Computed values

Ce2In (space group P63/mmc)
functional: r2SCAN meta-GGA
In local moment: -0.11 Bohr magnetons

Nb2CrFe (space group P4/mmm)
functional: r2SCAN meta-GGA
Nb local moment: -0.40 Bohr magnetons
Cr local moment: 0.78 Bohr magnetons
Fe local moment: 1.81 Bohr magnetons

Cs2LiCeI6 (space group Fm-3m)
functional: r2SCAN+U
Ce local moment: 1.03 Bohr magnetons

EuNpO4 (space group R-3m)
functional: r2SCAN+U
Eu local moment: 6.02 Bohr magnetons
Np local moment: 1.83 Bohr magnetons